Ta2N (tantalum heminitride) (space group No. 164) was studied in PBEsol on rescaled r²SCAN geometries, where its bulk DOS at the Fermi level equals 0.377 states/(eV atom).